crystal, space group, system, method, remark, result
AuTlI2Br2, "C2/c, #15", -, HSE06, doubtful: it includes the strain energy of another functional's geometry, alloy formation enthalpy from the C2/m parent compounds AuTlBr4 and AuTlI4 -1.444 meV/atom
Hf2TaNbGe2, Immm, -, r2SCAN, -, electronic density of states near the Fermi level (within about 0.4 eV) 0.443 states/eV per atom; maximum zone-centre phonon frequency ω_max of the modelled cell 280.0 cm⁻¹
TaSi, "Pnma, #62", +1% uniaxial strain along [001], LDA (VWN), -, electronic density of states near the Fermi level (within about 0.2 eV) 0.533 states/eV per atom
Mg4SnZnO6, "P-3m1, #164", -, AM05, -, orientationally averaged effective hole mass (harmonic average) 1.615 m0
V3Zn4, "P6/mmm, #191", -, LDA, -, calculated bandgap energy 0.00 eV
NbNiCo4, F-43m, -, PBEsol, -, calculated bandgap energy 0.00 eV
ordered In0.5Ga0.25Al0.25P, "R3m, #160", -, r²SCAN+SOC, -, cell volume per atom 23.0 Å^3/atom
Co3Ga2Al, "P4/mmm, #123", -, PBEsol, without LO-TO splitting, ω_max(Γ) 370 cm⁻¹